{"formula": "Sr2RhNbO6", "sg": "P21/c", "xc": "DFT-r2SCAN", "formation energy [eV per atom]": -2.68}
{"formula": "Cs3LiSn4", "sg": "Cmcm", "xc": "DFT-r2SCAN", "crystal density [g/cm³]": 3.80, "formation energy ΔEcp relative to the most competing phases [meV per atom]": 55, "cohesive energy [eV per atom]": 2.45}
{"formula": "cesium hexafluoroantimonate", "sg": "R-3", "xc": "DFT-HSE06", "theoretical lowest direct bandgap [eV]": 8.00}
{"formula": "YGa6", "sg": "P4/nbm", "xc": "DFT-r2SCAN", "crystal density [g/cm³]": 6.37, "formation energy ΔEcp relative to the most competing phases [meV per atom]": -14, "cohesive energy [eV per atom]": 3.37, "density of states at the Fermi level [per eV per atom]": 0.14}
{"formula": "LuHfTaO6", "sg": "Pc", "xc": "DFT-PBE", "crystal density [g/cm³]": 9.66, "formation energy ΔEcp relative to the most competing phases [meV per atom]": 35, "cohesive energy [eV per atom]": 7.42}
{"formula": "Rb3CrS4", "sg": "P-421c", "xc": "DFT-r2SCAN", "saturation magnetization [T]": 0.00}
{"formula": "NaFe5O8", "sg": "C2/m", "xc": "r2SCAN+U", "cell volume per atom [A^3/atom]": 10.9}
{"formula": "Cd4Ga3Al5S16", "sg": "I-4", "xc": "r2SCANh", "magnetic moment per atom [Bohr magnetons per atom]": 0.00}